Calculated properties

When rutile VO2 (P42/mnm) (initial structure: rutile) is calculated with MS2 (remark: doubtful: it includes the strain energy of another functional's geometry), the energy relative to the I4/mmm structure is -35.00 meV/atom.